{"compound": "InGaZnO4 quenched into the amorphous state at 270 K ps⁻¹", "system": "H atom (neighbours Zn at 1.68 Å (which has 4 O), Zn at 1.70 Å (4 O); nearest O at 2.40 and 2.42 Å) at interstitial H (charge 0; as H on metal; nearest metals Zn at 1.7 Å, Zn at 1.7 Å, Zn at 2.6 Å, Zn at 2.7 Å and Zn at 3.0 Å)", "method": "r²SCAN", "remark": "a learned potential made the glass; this form is never the stable one in HSE06", "net s spin on the atom (in its PAW sphere) [electrons]": 0.135}